a-SiO2 slab with 4.1 surface OH per nm², reaction O-H* + MoCl5 → O-MoCl4* + HCl at a full inhibitor layer of trimethoxy(phenyl)silane (bound by SiPh(OMe)3 + H* → SiC8H11O2* + CH4O; 2.1 per nm²), less one molecule per cell,, 1.45 nm² periodic slab model
functional: optB88-vdW//r2SCAN+rVV10
remark: not checked against measurements; one patch of a glass that a learned potential made; the reference layer relaxed to a lower form; the slab has a lower form
TS energy relative to separated reactants: -0.15 eV
activation barrier from the adsorbed state: 1.19 eV
shift of the transition-state energy by the inhibitor, inhibited less uninhibited surface, each at its best site: 0.47 eV
reaction energy with the products still adsorbed, referenced to the separated reactants: -0.99 eV
E(separated products) − E(separated reactants): -0.60 eV

amorphous Si3N4 surface with 4.3 NH2 nm⁻² and 4.3 NH nm⁻², reaction N-H* + Ru(PhEt)(Et-chd) → N-Ru(Et-chd)(PhEt·H)* (Ru(PhEt)(Et-chd) = (1-ethyl-1,4-cyclohexadiene)(ethylbenzene)ruthenium) at a full inhibitor layer of acetylacetone (enol) (bound by Hacac + NH2* → C5H7O2* + NH3; 3.4 per nm²), 1.16 nm² periodic slab model
functional: r2SCAN+rVV10
remark: not checked against measurements; from a constrained structure, not a true saddle; its edge-sharing tetrahedra may be unusually reactive; one patch of a glass that a learned potential made; the slab has a lower form
TS energy relative to separated reactants: 7.32 eV
shift of the transition-state energy by the inhibitor, inhibited less uninhibited surface, each at its best site: 6.36 eV

a-HfO2 slab with 6.7 surface OH per nm², reaction [C2H5O]* + HfI4 → I* + [C2H5O]HfI3 at a full inhibitor layer of ethanol (bound by EtOH + OH* → C2H5O* + H2O; 5.9 per nm²), less one molecule per cell,, 1.19 nm² periodic slab model
functional: HSE06-D3(BJ)//r2SCAN+rVV10
remark: not checked against measurements; a lower path may exist; from a constrained structure, not a true saddle; one patch of a glass that a learned potential made; the top may be a constrained point on the way into the layer
TS energy relative to separated reactants: -0.50 eV

a-Al2O3 slab with 7.2 surface OH per nm², reaction O-H* + Hf(NO3)4 → O-Hf(NO3)3* + HNO3, 1.11 nm² periodic slab model
functional: ωB97M-V//r2SCAN+rVV10
remark: r2SCAN+rVV10 missed its lab check on barriers; one patch of a glass that a learned potential made; other bonds change too; the slab has a lower form
TS energy relative to separated reactants: -1.28 eV